DFT results

alpha-quartz silicon dioxide, phosphorus at the silicon position paired with germanium at the silicon position (PSi–GeSi), charge 0, spin 1/2, about C1 symmetry, nucleus: Si with 4 O at 1.60 to 1.62 Å, 3.15 Å from the atom with the most spin
functional: r2SCAN on HSE06 geometries
remark: this charge is never the stable one; the isotropic part lacks core polarization
isotropic hyperfine constant a(²⁹Si): -15.8 MHz
anisotropic HF interaction constant b for ²⁹Si (defined by A∥ = a + 2b): -1.18 MHz